At the HSE level, N on O's site in cubic Y2O3 (Ia-3) (charge +2, spin 1/2, about C1 symmetry, nucleus: Y with 5 O at 2.17 to 2.28 Å and 1 N at 2.55 Å, 2.55 Å from the atom with the most spin, mean of 2 alike) (remark: the isotropic part lacks core polarization) shows a ⁸⁹Y hyperfine A-tensor eigenvalue of smallest magnitude of -10.9 MHz, an intermediate-magnitude principal component of A(⁸⁹Y) of -11.0 MHz and a ⁸⁹Y HFC principal value (largest in magnitude) of -19.7 MHz.